DFT results

When rhombohedral ordered Ge0.75Si0.25 [R3m, No. 160] (+1.2% biaxial strain in the (11-20) plane) is calculated with Tersoff (force field), the energy relative to the unstrained structure is 3.551 meV atom⁻¹ and the mean in-plane normal stress in the tension-positive convention is 2.109 GPa. When orthorhombic O5Ta2 [Pmmn, No. 59] (-1.5% uniaxial strain along [001]) is calculated with PET-OMAD-S (machine-learned potential) (remark: doubtful), the energy relative to the unstrained structure is 7.042 meV atom⁻¹ and the stress along the uniaxial loading direction (positive for tension) is -11.09 GPa. When orthorhombic CoNi4Si10 [Immm, No. 71] (-1.2% biaxial strain in the (001) plane) is calculated with PET-OMat-S (machine-learned potential), the energy relative to the unstrained structure is 2.435 meV atom⁻¹ and the mean in-plane normal stress in the tension-positive convention is -2.574 GPa. We ran Buckingham (force field) on TiO2 [P6222] (-2% biaxial strain in the (10-10) plane) and found that its energy relative to the unstrained structure is 3.095 meV atom⁻¹ and its mean in-plane normal stress in the tension-positive convention is -1.137 GPa. We ran r²SCAN on TaNbV2O10 [Pm] (-1.2% biaxial strain in the (100) plane) and found that its energy relative to the unstrained structure is 4.213 meV atom⁻¹ and its mean in-plane normal stress in the tension-positive convention is -4.296 GPa. When PtNiCu2 [C2/m] (+3% biaxial strain in the (010) plane, other dimensions held) is calculated with EAM (force field), the energy relative to the unstrained structure is 22.87 meV atom⁻¹ and the mean in-plane normal stress in the tension-positive convention is 9.425 GPa. When hexagonal N3Ta2V [P-6, No. 174] (+1.6% uniaxial strain along [1-100]) is calculated with PET-OMAD-S (machine-learned potential), the energy relative to the unstrained structure is 3.330 meV atom⁻¹ and the stress along the uniaxial loading direction (positive for tension) is 6.030 GPa. When orthorhombic ordered W0.25Mo0.75S1.5Te0.5 [Imm2, No. 44] (-3% biaxial strain in the (010) plane) is calculated with PET-OMAD-S+D3(BJ) (machine-learned potential), the energy relative to the unstrained structure is 25.53 meV atom⁻¹ and the mean in-plane normal stress in the tension-positive convention is -7.960 GPa.